DFT results

| compound | space group | method | result |
|---|---|---|---|
| LuYO₃ | #5 | r2SCAN meta-GGA | mean Bader charge (Lu) 2.18 e; mean Bader charge (Y) 2.21 e; mean Bader charge (O) -1.46 e |
| Ce₂ON | #166 | HSE06 hybrid DFT | calculated band gap 0.00 eV |
| CrIr | #65 | r2SCAN meta-GGA | interband ε2 (3 eV) 35; interband ε2 (5 eV) 11 |
| Rb₃Sc₂CrS₆ | #12 | r2SCAN meta-GGA | quadrupole coupling size (Cr) 1.11 MHz; highest NQR line (Cr) 0.590 MHz |
| CaRhAl₄Si₂ | #123 | r2SCAN meta-GGA | mean Bader basin volume (Ca) 13.8 Å³; mean Bader basin volume (Rh) 36.8 Å³; mean Bader basin volume (Al) 8.0 Å³; mean Bader basin volume (Si) 29.8 Å³ |
| Na₃(CO₃)F | #167 | r2SCAN meta-GGA | hole mass (in the ab plane) 6.5 m_e; hole mass (along c) 7.5 m_e |
| LaEuPt₂ | #38 | r2SCAN meta-GGA | states at the Fermi level per eV per atom of its element (La 5d) 0.73; states at the Fermi level per eV per atom of its element (La 4f) 0.068; states at the Fermi level per eV per atom of its element (Eu 5d) 0.52; states at the Fermi level per eV per atom of its element (Eu 4f) 0.79; states at the Fermi level per eV per atom of its element (Pt 5d) 0.12 |
| Li₂Sr₄Al₂Ta₂ON₈ | #14 | HSE06 hybrid DFT | calculated least direct gap 3.90 eV; calculated band gap with spin-orbit coupling 3.76 eV; calculated least direct gap with spin-orbit coupling 3.90 eV |